Computed values

Q: What does HISS give for MnV10(001) surface [#12] (t_film = 14.6 Å)?
A: The workfunction is 3.89 eV.

Task: estimate the HISS result for a slab model of the (100) surface of Pt2CoRh6 (slab thickness of about 11 Å, surface indexed in the ordered cell) (remark: doubtful).
Answer: workfunction 4.52 eV

Q: What does DFT-PBEsol give for a slab model of the (101) surface of GaPtSi (slab thickness of about 10 Å, surface indexed in the ordered cell)?
A: The workfunction is 4.78 eV.

Q: What does DFT-HSE06 give for Rh4Cr3(100) surface [#139] (t_film = 3.9 Å)?
A: The workfunction is 4.18 eV.

Task: estimate the DFT-r2SCAN result for CuNi2Hf(100) surface [#139] (t_film = 3.8 Å).
Answer: workfunction 4.03 eV

Task: estimate the DFT-PBEsol result for the (001) surface of Ti4In2C [I41/amd] (12.7 Å film).
Answer: workfunction 4.01 eV

Q: What does DFT-r2SCAN give for Ni2VGe(010) surface [#11] (t_film = 5.7 Å)?
A: The workfunction is 4.67 eV.

Q: What does TM give for a (10-10) film of FePt2 (about 15 Å thick, with Os for the outermost Fe)?
A: The workfunction is 4.96 eV.

Q: What does DFT-r2SCAN give for Zn4Ag3Pt(110) surface [#123] (t_film = 4.1 Å) (remark: doubtful)?
A: The workfunction is 4.44 eV.

Task: estimate the DFT-PBEsol result for Au2NpSi2(100) surface [#139] (t_film = 8.3 Å).
Answer: workfunction 4.28 eV

Task: estimate the DFT (LDA) result for the (100) surface of Ga2Sn2Bi [P4/mbm] (8.6 Å film).
Answer: workfunction 4.50 eV

Task: estimate the DFT-r2SCAN result for a slab model of the (10-10) surface of Al3CoLa3Si2 (thickness t ≈ 12 Å (ordered-cell indices), Sc substitution at the outermost La sites).
Answer: workfunction 3.79 eV

Task: estimate the HISS+SOC result for RuYO4(001) surface [#14] (t_film = 3.6 Å).
Answer: workfunction 5.58 eV

Task: estimate the DFT-HSE06 result for CuPd2Fe(100) surface [#139] (t_film = 3.9 Å) (remark: doubtful).
Answer: workfunction 4.74 eV

Task: estimate the r2SCAN+SOC result for Pt4BaB4(001) surface [#87] (t_film = 7.0 Å) (remark: doubtful: the cells may differ in a second way, such as a distortion that only some of them made, so their differences needn't come from the stated change).
Answer: workfunction 3.82 eV

Task: estimate the rVV10 result for Al3PtCo2Zr3(10-10) surface [#189] (t_film = 12.0 Å).
Answer: workfunction 4.02 eV